DFT results

harmonic transition-state theory on rev-vdW-DF2 gives the reaction MoHCp(CO)3* → MoHCp(CO)2* + CO* on Mo(110) precovered with 9.1 NH per nm² (surface cell area 1.75 nm²) (remark: this method missed its lab check on clean surfaces' barriers; the layer has a lower arrangement that the search missed; may be too fast, as any rise to the separated fragments isn't counted) a log10 of the reaction probability per collision from the gas (300 °C, if the layer doesn't block it) of 0.0.